We ran DFT-r2SCAN on the (101) face of Ni-Rh-Al compound NiRh<sub>4</sub>Al<sub>3</sub> [P4/mmm] (a half-occupied layer of Al termination above 2 Rh) and found that its work function is 4.43 eV.
In experiments on Mn (I-43m), the work function is 4.1 eV (photoelectric). We ran DFT-r2SCAN on the (111) surface of Mn [P4132] (ending in 3 Mn over 3 Mn and 3 Mn) and found that its work function is 3.70 eV.
We ran DFT-r2SCAN on the (110) surface of Ca3Ni4Si4 [I-43m] (ending in half a plane of Ca over Si) and found that its work function is 2.92 eV.
We ran DFT-r2SCAN on the (001) face of Y<sub>7</sub>Ru<sub>2</sub>Te<sub>2</sub> (yttrium ruthenium telluride) [Imm2] (2 Y termination above Y) and found that its work function is 2.91 eV.